DFT results

At the PBEsol level, Cs2MgTiTe4 in I-42m shows an effective mass of electrons of 1.05 m₀.

According to r2SCAN, ordered Rb0.5K0.5AgTe in P-3m1 has an effective mass of electrons of 0.11 m₀.

At the r2SCAN+D3(BJ) level, HfV2MoO6 in R3 (remark: doubtful: the gap is so narrow that the bands may be inverted) shows an effective mass of electrons of 4.70 m₀.

According to r2SCAN+D3(BJ), Fr2Ga2P2O in C2/m has an effective mass of electrons of 0.30 m₀.

At the r2SCAN+D4 level, Fr2CsI3Cl6 in C2/m shows an effective mass of electrons of 0.92 m₀.

At the rev-vdW-DF2 level, AlSi2HS in P3m1 (remark: doubtful) shows an effective mass of electrons of 0.54 m₀.

According to r2SCAN, LiCuInAlTe3S in P1 has an effective mass of electrons of 0.22 m₀.

According to HLE17, ZnTiN2 in P3m1 has an effective mass of electrons of 2.31 m₀.

According to r2SCAN, K3Ag3AsP in R3m has an effective mass of electrons of 0.30 m₀.

According to PBEsol, NaLiCdSiS2Se2 in P1 has an effective mass of electrons of 0.23 m₀.

According to r2SCAN, ordered NaSe0.5S0.5 in P6_3mc has an effective mass of electrons of 0.42 m₀.

According to r2SCAN, SrHgC2O6 in R-3 has an effective mass of electrons of 0.85 m₀.

At the PBEsol level, LuTaO4 in I4_1/a (remark: doubtful: two programs disagree under PBEsol) shows an effective mass of electrons of 1.92 m₀.

At the r2SCAN+D4 level, ordered Cd0.75Hg0.25S0.75Se0.25 in Pm shows an effective mass of electrons of 0.10 m₀.

According to PBEsol, Rb2YScS4 in P2/m (remark: doubtful) has an effective mass of electrons of 0.61 m₀.

At the LDA level, Mg3BeN2O in P4/mmm shows an effective mass of electrons of 0.26 m₀.

According to TM, LiInS2 in R-3m has an effective mass of electrons of 0.47 m₀.

At the BLYP level, LaNaOTe in P4/nmm shows an effective mass of electrons of 1.17 m₀.

At the PBEsol level, Cs4TeHI in I4mm shows an effective mass of electrons of 0.37 m₀.

According to optB86b-vdW, ordered Mg1.5Hg0.5PbS3 in P3m1 has an effective mass of electrons of 0.26 m₀.

At the r2SCAN level, Ca2CdSe3 in Immm shows an effective mass of electrons of 0.30 m₀.

According to rVV10, ZrW2O8 in C2/m has an effective mass of electrons of 0.82 m₀.

According to HISS, RbLiTeCl6 in P312 has an effective mass of electrons of 1.59 m₀.

According to PBEsol+D3(BJ), HgZn2SeTe2 in Imm2 has an effective mass of electrons of 0.03 m₀.

According to HSEsol, Y2OH4 in R-3m has an effective mass of electrons of 0.82 m₀.

According to PBEsol, GePbS4 in I-4 has an effective mass of electrons of 0.27 m₀.

At the AM05 level, Ba3La4Se9 in R3 shows an effective mass of electrons of 1.04 m₀.

According to LAK, B2NP in P-4m2 has an effective mass of electrons of 0.33 m₀.

According to mTASK, Na6S2Se in I4/mmm has an effective mass of electrons of 0.39 m₀.

At the TM level, ScYAl2N4 in P2/m (remark: doubtful) shows an effective mass of electrons of 0.35 m₀.

At the LDA level, PbTiF6 in Fm-3m shows an effective mass of electrons of 3.48 m₀.

According to HSE06, Ga4B3P7 in R3m has an effective mass of electrons of 0.31 m₀.